DFT results

Compound; Case; Method; Remark; Thermodynamically stable charge state for all Fermi levels in the Si0.5Ge0.5 gap [e]
Si dangling bond (backed by one Ge, one O and one Si) with added OH near the interface of SiO2 on Si0.5Ge0.5(001) strained to Si; distance from interface 2 into the Si0.5Ge0.5: 0.7 Å; HSE06; "one site in one model; shallow levels aren't counted; a lower structure may be missing"; 0.00